Formula; Space group; System; Method; two-signed thermopower at room temperature [μV K⁻¹]
InSbTe3; R3m; temperature: 300, bands: hse06, doping: 19; Boltzmann transport in two models of scattering (r²SCAN's bands fitted to HSE06's, with spin-orbit coupling); 0.0